First-principles data

Co$_{2}$Pd(10$\bar{1}$0) slab in #189, 11.7 Å film
functional: DFT (r2SCAN)
vacuum work function: 4.47 eV

Pd$_{6}$Al$_{5}$(001) slab in #71, 12.9 Å film
functional: HISS
vacuum work function: 4.89 eV

Ni$_{2}$SeTe$_{2}$(001) slab in #2, 5.0 Å film
functional: DFT (LDA)
vacuum work function: 4.92 eV

LaHfAu$_{2}$Ga$_{2}$(11$\bar{2}$0) slab in #187, 8.9 Å film
functional: hybrid DFT (HSE06)
vacuum work function: 4.25 eV